First-principles data

compound, space group, case, theory, remark, vacancy trapping energy of interstitial oxygen neglecting zero-point energy (positive when trapping is favorable) [eV], "zero-point-corrected vacancy binding energy E_bind of interstitial O (ZPE from r2SCAN, positive when binding is favorable) [eV]"
Ta2C, P-3m1, "O trapped at a vacancy of C, O next to 6 Ta", PBEsol on rescaled r2SCAN geometries, not checked against measurements, 2.48, 2.49